With ωB97M-V/C-PCM//B3LYP-D4 with no outer waters, we obtain for [Al(C2H3O2)2(H2O)4]⁺(aq) + C2H3O2⁻(aq) ⇌ [Al(C2H3O2)3(H2O)3](aq) + H2O (ligand, in any protonation state: acetate) (remark: the same calculation in ωB97M-V/SMD missed its lab check) a log10 of the binding constant at 25 °C of 14.6.
With ωB97M-V//ωB97X-D3(BJ), we obtain for the gas-phase ion-pair formation e⁻ + APTES → CH3CH2OSi(O)(OCH2CH3)CH2CH2CH2NH2⁺ (rearranged) + C2H5⁻ + e⁻ (parent molecule: (3-aminopropyl)triethoxysilane) (remark: not checked against measurements) a thermochemical threshold energy at 0 K of 8.22 eV.
Calculations on a native N interstitial (N_i) in wurtzite AlN (space group P63mc) (charge -2, spin 1/2, about Cs symmetry, nucleus: Al with 4 N at 1.75 to 1.92 Å, 1.75 Å from the atom with the most spin) with r²SCAN on HSE06 geometries (remark: this charge is never the stable one) yield a quadrupole coupling eQVzz/h of ²⁷Al of -9.82 MHz and a net spin on the atom (in its Voronoi cell) of 0.001 electrons.
With transition-state theory on r²SCAN+rVV10 (no better than guessing on published processes), we obtain for the initial uptake of (tert-butylimido)tris(dimethylamido)tantalum after the inhibitor (dimethylamino)trimethylsilane (100 Pa; a full layer wherever it stays) on pristine W(110) compared with an amorphous Si3N4 surface carrying 4.3 NH2 and 4.3 NH groups per nm² (precursor gas at 10 Pa) (remark: this method missed its lab check on sticking probabilities; first steps on ideal surfaces, not a film's selectivity; one patch of a glass that a learned potential made; the slab has a lower form; this approach missed its lab check on selectivity; uptake on W(110) is rough) a log10 of the uptake rate on W(110) over that on Si3N4 (150 °C) of -15.6, a log10 of the uptake rate on W(110) over that on Si3N4 (250 °C) of -13.1 and a log10 of the uptake rate on W(110) over that on Si3N4 (350 °C) of -11.4.
Calculations on the reaction Hf(NMe2)4 → C8H23HfN4* + H* (by C-H scission; Hf(NMe2)4 = tetrakis(dimethylamido)hafnium) at a full inhibitor layer of trimethoxy(propyl)silane (bound by Si(nPr)(OMe)3 → SiC5H13O2* + CH2O* + ½ H2; 2.0 per nm²), less one molecule per cell, on clean W(110) (cell footprint 1.48 nm²) with rev-vdW-DF2//r²SCAN+rVV10 (remark: not checked against measurements; the reference layer relaxed to a lower form) yield a transition-state energy (relative to the separated reactants) of -1.17 eV, an activation barrier (from the adsorbed state) of 0.39 eV, a shift of the transition-state energy by the inhibitor (inhibited less uninhibited surface, each at its best site) of 1.87 eV and a reaction energy (from the separated reactants to the adsorbed products) of -2.47 eV.
Calculations on one Cl2 molecule in amorphous SiOCN network in which 11% of the atoms are hydrogen (simulation cell Si40O40N18C10H14) (bottleneck in one cell, ring of 11 Si + 1 C + 3 N + 7 O, center 2.12 Å from the closest atom of the pristine glass, closest contact d(Cl–H) = 2.46 Å) with transition-state theory on r²SCAN+rVV10 (remark: not checked against measurements; the glass is a bond-switching model; for the intact gas, which may also react with the glass; uncertain by an order of magnitude or more; a real film may be far more permeable) yield a log10 of the permeability in mol/(m s Pa) (that cell's, dilute gas, 200 °C) of -19.6 and a log10 of the permeability in mol/(m s Pa) (that cell's, dilute gas, 400 °C) of -18.5.
With HSE06 on r²SCAN geometries, we obtain for an In atom (bonded to 5 O at 2.06 to 2.38 Å) in In-Ga-Zn oxide (amorphous, 5:1:6 metal atomic ratio) (quenched sample no. 2, free of defects) (remark: such values missed their lab check, which had only other elements; a learned potential made the glass) a quadrupole coupling C_Q of ¹¹⁵In of -327 MHz.
Calculations on tmeda adsorbed on Co(0001) (tmeda: tetramethylethylenediamine) with optB88-vdW//rev-vdW-DF2 (remark: the same calculation in rev-vdW-DF2 missed its lab check) yield an adsorption energy (negative if bound) of -1.58 eV and a formation energy (against CH4(g), NH3(g) and H2(g)) of 4.13 eV.
With r²SCAN+rVV10, we obtain for polar orthorhombic (Pca21) HfO2 ((101) film, biaxial strain ε = -2%, uniform switching, spacer layer becoming polar and polar layer becoming spacer) (remark: not checked against measurements) a switching barrier of 50.5 meV per formula unit, a spontaneous polarization (half the charge switched along c) of 58.0 μC/cm² and a spontaneous polarization (normal to the film) of 42.5 μC/cm².
With r²SCAN+rVV10//rev-vdW-DF2, we obtain for BO* → B* + O* on Si-terminated CoSi2(111) (remark: not checked against measurements) a reaction energy (each species adsorbed separately) of 1.45 eV.
Calculations on an O atom (neighbours Ga at 1.85 Å (which has 4 O), Zn at 2.05 Å (5 O), In at 2.17 Å (5 O), In at 2.42 Å (5 O)) in am-InGaZnO4 (defect-free, melt-quenched sample 6, broadened by 1 eV, energy scale aligned to the experimental peak of ZnO) with r²SCAN with half a core hole (remark: not checked against measurements; a learned potential made the glass) yield a peak cross-section of the O K-edge absorption (1st of 3 peaks) of 1.01 Mb, a peak cross-section of the O K-edge absorption (2nd of 3 peaks) of 1.07 Mb and a peak cross-section of the O K-edge absorption (3rd of 3 peaks) of 0.69 Mb.
Calculations on a Ga atom (bonded to 4 O at 1.78 to 1.89 Å) in amorphous oxide of In and Ga in the atomic ratio 1:5 (quenched sample no. 2, free of defects) with HSE06 on r²SCAN geometries (remark: such values missed their lab check; a learned potential made the glass) yield a quadrupole coupling C_Q of ⁷¹Ga of 13.4 MHz.
Calculations on one cobalt atom on an unsupported 1T-PtS2 monolayer with two sulfur vacancies, one on each side, at the closest possible distance with RPBE on r²SCAN+rVV10 geometries (remark: not checked against measurements; the saddle is unconfirmed; the empty opening is metastable; assumes that the spin changes freely; leaving the opening costs more) yield a barrier to pass through the sheet from where it lands of 0.83 eV.
Calculations on interstitial O in HfZrO4 (space group Pc) (polar orthorhombic phase, Hf and Zr in alternate (001) planes, charge +1, spin 1/2, about C1 symmetry, nucleus: Hf with 7 O at 2.04 to 2.22 Å, 2.14 Å from the atom with the most spin) with HSE06 hybrid DFT (remark: this charge is never the stable one; the isotropic part lacks core polarization) yield an isotropic ¹⁷⁷Hf hyperfine coupling a of -3.78 MHz and an axial ¹⁷⁷Hf hyperfine coupling b (A∥ = a + 2b) of 0.64 MHz.
Calculations on an O atom (bonded to 2 In and 1 Ga; to 2 In, 1 Ga and 1 Zn without the defect; 2.85 Å from the defect) at interstitial H (charge +1; as a hydroxyl; nearest metals Zn at 2.4 Å, Zn at 2.5 Å, Ga at 2.6 Å, Zn at 2.7 Å and In at 2.7 Å) in In-Ga-Zn oxide (amorphous, 1:3:2 metal atomic ratio) with r2SCAN meta-GGA (remark: not checked against measurements; a learned potential made the glass; without the cell's charged background, about 0.2 eV higher per unit of positive charge; with the core hole its sign may differ) yield an initial-state O 1s binding-energy shift (relative to its element's mean in the defect-free film) of -0.17 eV and an initial-state O 1s binding-energy shift (relative to the same atom without the defect) of 0.04 eV.
With rev-vdW-DF2, we obtain for Al(CH3)3I adsorbate on the aluminum-terminated (001) face of θ-CuAl2 (remark: this method missed its lab check; some starts fell apart, so it may be short-lived) a formation energy (against Al(s), CH4(g), HI(g) and H2(g)) of -0.46 eV.
With DFT-LDA, we obtain for wurtzite-structure AlN with 8.33% of its cation sites occupied by B ((0001) film, 0% epitaxial strain, one Al44B4N48 SQS supercell, single-domain state) (remark: the same calculation in r2SCAN+rVV10 missed its lab check) a piezoelectric constant d33,f of a clamped film (along its normal) of 4.11 pm/V.
Calculations on the gas-phase EI fragmentation CF3Br + e⁻ → [CF2Br]⁺ + F + 2e⁻ with PBE0-D3(BJ)//ωB97X-D3(BJ) yield a thermochemical threshold energy at 0 K of 13.45 eV.
Calculations on Lu lattice sites left vacant at random in Al3Lu (space group Pm-3m) (5.8 defects per 100 lattice sites, i.e. 23% of the Lu sublattice) with DFT (PBEsol) yield a density of states at the Fermi level of 0.30 states/(eV atom).
Calculations on gaseous SF2Cl (name: chlorodifluorosulfur) with PBE0-D3(BJ)//ωB97X-D3(BJ) yield an adiabatic ionization energy of 8.23 eV.
With ωB97M-V/C-PCM//B3LYP-D4, we obtain for the aqueous cleavage of the Si-H bond of Si(AsH2)(SiH3)(OH)-H (a cluster model of silicon with arsenic) by F⁻ (3 further explicit waters, etchant at 1 mol/L, an alternative to the lowest path found, associative path) (remark: this method missed its lab check) a Gibbs energy barrier at 25 °C (largest rise from the reactants or any minimum reached first) of 82.3 kJ/mol.
With HSE06 hybrid DFT, we obtain for a Cr–Ge defect pair (Cr_i–Ge_Si) in diamond cubic Si (space group Fd-3m) (charge +1, spin 5/2, about C2v symmetry, nucleus: Si with 4 Si at 2.33 to 2.35 Å, 4.82 Å from the atom with the most spin, mean of 2 alike) (remark: the isotropic part lacks core polarization) an isotropic ²⁹Si hyperfine coupling a of -3.64 MHz and an axial ²⁹Si hyperfine coupling b (A∥ = a + 2b) of -0.25 MHz.
With HSE06 on r²SCAN geometries, we obtain for a Zn atom (bonded to 4 O; 2.49 Å from the defect) at interstitial H (charge +1; as a hydroxyl; nearest metals Zn at 2.4 Å, Zn at 2.5 Å, Zn at 2.5 Å, Zn at 2.6 Å and Zn at 2.6 Å) in amorphous oxide of Ga and Zn in the atomic ratio 1:5 (remark: such values missed their lab check; a learned potential made the glass) a quadrupole coupling C_Q of ⁶⁷Zn of -22.2 MHz.
With B3LYP-D4/C-PCM with no outer waters, we obtain for aqueous [Co(NH3)3(OH)(H2O)2]²⁺ (octahedral, singlet) a highest harmonic wavenumber of 3799 cm-1.